| compound | system | functional | remark | result |
|---|---|---|---|---|
| amorphous HfO2 with 6.7 OH per nm² | HfCl4 adsorbed on a full inhibitor layer of methanethiol (bound by MeSH + OH* → CH3S* + H2O; 3.3 per nm²), 1.19 nm² cell, gas at 10 Pa | transition-state theory on HSE06-D3(BJ)//r²SCAN+rVV10 | not checked against measurements; one patch of a glass that a learned potential made; with estimated vibrations | log10 of the equilibrium fractional coverage by the intact molecule, ignoring reactions (250 °C) 0.0 |
| clean Cu(111) | reaction Hf(NMe2)4 → Hf(NMe2)3* + NMe2* (Hf(NMe2)4 = tetrakis(dimethylamido)hafnium) at a full inhibitor layer of 1,3-diisopropylimidazol-2-ylidene (bound by IiPr → IiPr*; 1.3 per nm²), cell footprint 1.48 nm², gas pressure set to 10 Pa | transition-state theory on rev-vdW-DF2//r²SCAN+rVV10 | not checked against measurements; an unconfirmed saddle; the inhibitors move aside, over an unknown barrier; with estimated vibrations | log10 of the rate constant of the reaction from the adsorbed state in s⁻¹ (250 °C) -17.6 |
| F-terminated amorphous Al₂O₃ (7.2 F nm⁻²) | tetrakis(tert-butoxo)hafnium adsorbed, cell footprint 2.22 nm², gas pressure set to 10 Pa | transition-state theory on ωB97M-V//r²SCAN+rVV10 | not checked against measurements; includes a rearrangement of the surface; one patch of a glass that a learned potential made; the slab has a lower form | log10 of the equilibrium fractional coverage by the intact molecule, ignoring reactions (250 °C) 0.0 |
| bare Rh(111) | reaction Ru(EtCp)2 → C14H17Ru* + H* (by C-H scission; Ru(EtCp)2 = bis(ethylcyclopentadienyl)ruthenium) at a full inhibitor layer of aniline (bound by aniline → C6H6N* + ½ H2; 3.0 per nm²), 0.99 nm² cell | optB88-vdW//r²SCAN+rVV10 | not checked against measurements; crowded by its periodic images; its electronic state is in doubt; r2SCAN+rVV10's magnetism here may be an artefact | activation barrier (from the adsorbed state) 1.90 eV |
| bare TiN(100) surface | reaction Ru(tmm)(CO)3 → Ru(tmm)(CO)2* + CO* (Ru(tmm)(CO)3 = tricarbonyl(trimethylenemethane)ruthenium) at a full inhibitor layer of dichlorodimethylsilane (bound by SiMe2Cl2 → SiC2H6Cl* + Cl*; 1.7 per nm²), less one molecule per cell,, cell footprint 1.78 nm² | r²SCAN+rVV10 | not checked against measurements; from a constrained structure, not a true saddle | transition-state energy (relative to the separated reactants) -0.22 eV; shift of the transition-state energy by the inhibitor (inhibited less uninhibited surface, each at its best site) 0.55 eV |
| hydroxylated m-ZrO₂(1̄11) with 4.5 × 10¹⁴ bridging OH/cm² | reaction O-H* + HfCl4 → O-HfCl3* + HCl at a full inhibitor layer of (dimethylamino)trimethylsilane (bound by SiMe3(NMe2) + H* → SiC3H9* + C2H7N; 3.0 per nm²), cell footprint 1.33 nm², gas pressure set to 10 Pa | transition-state theory on rev-vdW-DF2//r²SCAN+rVV10 | not checked against measurements; from a constrained structure, not a true saddle; the separated products may be too high; the top may be a constrained point on the way into the layer; with estimated vibrations | log10 of the net rate per site in s⁻¹, ignoring competing reactions (250 °C) -16.9; log10 of the net rate per site in s⁻¹, ignoring competing reactions (350 °C) -13.9 |
| wurtzite CoO(0001) with 5.7 bridging OH per nm² (a model of cobalt's native oxide) | reaction MoCl5 → MoCl4* + Cl* at a full inhibitor layer of butylphosphonic acid (bound by BuPO3H2 → PC4H10O3* + H*; 2.8 per nm²), 1.40 nm² cell, gas at 10 Pa | transition-state theory on optB88-vdW//r²SCAN+rVV10 | not checked against measurements; from a constrained structure, not a true saddle; this method nearly closes the oxide's gap; with estimated vibrations | log10 of the rate constant of the reaction from the adsorbed state in s⁻¹ (400 °C) 3.5 |
| amorphous Ta2O5 with 4.7 OH per nm², carrying the product of O-H* + Ru(EtCp)(NC4H4) → O-Ru(EtCp)* + pyrrole | reaction Ru(EtCp)* + H2 → RuH(EtCp)* + H* (with that H on an atom that held the fragment), 1.27 nm² cell | r²SCAN+rVV10 | one patch of a glass that a learned potential made; the slab has a lower form | H-O distance at the transition state (a bond that the reaction forms) 1.01 Å; Ru-H distance at the transition state (a bond that the reaction forms) 1.66 Å; H-H distance at the transition state (a bond that the reaction breaks) 1.66 Å; lower bound on the transition state's imaginary frequency 357 cm-1 |
| Si0.5Ge0.5(100), with OH on each dimer's Si and H on its Ge, on alternate sides of the row | MoO2Cl2 adsorbed on a full inhibitor layer of (dimethylamino)trimethylsilane (bound by SiMe3(NMe2) + H* → SiC3H9* + C2H7N; 3.3 per nm²), less one molecule per cell,, 1.22 nm² cell | optB88-vdW//r²SCAN+rVV10 | not checked against measurements; one random arrangement of the alloy | molecular adsorption energy (negative if bound) -0.88 eV |
| bare Mo(110) | reaction [C6H13S]* + MoCl5 → Cl* + [C6H13S]MoCl4* at a full inhibitor layer of hexanethiol (bound by HexSH → C6H13S* + ½ H2; 5.9 per nm²), less one molecule per cell,, 1.54 nm² cell | r²SCAN+rVV10 | not checked against measurements; the reference layer relaxed to a lower form | reaction energy (from the separated reactants to the adsorbed products) -4.48 eV |
| clean W(110) | reaction SiH3(NSi2H6) → SiH3* + NSi2H6* at a full inhibitor layer of aniline (bound by aniline → C6H6N* + ½ H2; 2.7 per nm²), cell footprint 1.48 nm² | r²SCAN+rVV10 | an unconfirmed saddle; other bonds change too | reacting Si-N distance at the transition state 2.54 Å; reacting Si-W distance at the transition state 2.53 Å; reacting N-W distance at the transition state 2.24 Å |
| clean TiSi₂(001) with the C54 structure | reaction C5H7O2* + H2O → Hacac + OH* at a full inhibitor layer of acetylacetone (enol) (bound by Hacac → C5H7O2* + H*; 2.6 per nm²), cell footprint 1.57 nm² | optB88-vdW//r²SCAN+rVV10 | r2SCAN+rVV10 missed its lab check on layers' densities and losses; the slab has a lower form | transition-state energy (relative to the separated reactants) 0.09 eV; reaction energy (from the separated reactants to the separated products) 1.56 eV |